Computed values

With ωB97X-D3(BJ), we obtain for the reactant complex of the gas-phase protolysis PtCl2(CO)2 + CH3OH → Pt(CH3O)Cl(CO)2 + HCl (singlet) a Pt-Cl distance (bond that the reaction breaks) of 2.30 Å, a Pt-Cl Mayer bond order (bond that the reaction breaks) of 0.77, a H-O distance (bond that the reaction breaks) of 0.97 Å, a H-O Mayer bond order (bond that the reaction breaks) of 0.95, a Pt-O distance (bond that the reaction forms) of 3.26 Å and a Pt-O Mayer bond order (bond that the reaction forms) of 0.05.
Calculations on gaseous PtCl2⁻ (doublet, anion of: platinum dichloride) with ωB97X-D3(BJ) yield a Pt-Cl distance (center to ligand) of 2.259 Å and a Cl-Pt-Cl angle of 180 degrees.